DFT results

We ran PBE+D3(BJ) on Mo3ReS8 (Pm) ((001) biaxial strain, ε = +0.8%) and found that its distance from Mo to its farthest first-shell neighbor is 2.445 Å and its strain component in the direction normal to (001) is -0.537 %.

We ran DFT-PBE on V4WCN4 (P3m1) (on the lattice of Nb4WCN4) and found that its electronic DOS in a window of about ±0.2 eV centered on the Fermi energy is 0.350 states/eV per atom.